First-principles data

Formula, Space group, Case, Theory, Remark, Result
Sn3SiGe4, "P-43m, #215", -, PET-OMat-S (machine-learned potential), -, mean atomic volume 27.8 Å³/atom
W2Mo2GeSi7, P4mm, -, DFT (PBEsol), doubtful: it includes the strain energy of another functional's geometry, enthalpy of formation -0.48 eV atom⁻¹
NiSi2, "Fm-3m, #225", under 8 GPa, DFT (r2SCAN), -, calculated band gap E_g 0.00 eV
Al2SeS, R3m, -, PBE+D3(BJ), -, electron band mass 0.46 m₀